DFT results

We ran r2SCAN on Ca2InSn (#11) and found that its bulk modulus is 39 GPa. When MgGaAlO4 (#91) is calculated with r2SCAN, the ∂Eg/∂p is 44.9 meV/GPa, the calculated dE_g/d ln V is -8.69 eV, the calculated logarithmic volume derivative of the minimum direct bandgap is -8.69 eV and the modulus of hydrostatic compression is 193 GPa. When LaIrPtGa5 (#44) is calculated with r2SCAN, the CIELAB lightness L* is 79, the a* value is 2, the CIELAB b* is 4 and the CIELAB chroma C* is 4. When FeTi3Sb2(PO4)6 (R3) is calculated with HSE06, the calculated minimum direct energy gap is 1.84 eV and the calculated band gap including spin-orbit coupling is 1.83 eV. We ran r2SCAN on KAg2GeF8 (#2) and found that its separation of the two highest valence bands in the VBM spin channel is 0.18 eV. We ran r2SCAN on V2Se3 (C2/c) and found that its cell volume per atom is 20.4 Å³ per atom. When K3RaBr4 (#194) is calculated with r2SCAN+rVV10, the EFG tensor eigenvalue Vzz for Ra is 4.03 ×10²¹ V/m² and the asymmetry parameter η of the Ra EFG tensor is 0.00. When Ba2CuMo2F14 (#15) is calculated with r2SCAN+U, the magnetization M is 0.16 μB per atom.